Task: estimate the r2SCAN on HSE06 geometries result for Au on Si's site next to interstitial C in diamond cubic Si (Fd-3m) (charge 0, spin 3/2, about Cs symmetry, nucleus: Si with 3 Si at 2.34 to 2.35 Å and 1 Au at 2.49 Å, 5.06 Å from the atom with the most spin, mean of 2 alike) (remark: a state with opposed spins is lower; the ground state is unsure; the isotropic part lacks core polarization).
Answer: isotropic HFCC of ²⁹Si -45.0 MHz and ²⁹Si anisotropic hyperfine parameter b (with A∥ = a + 2b) -9.87 MHz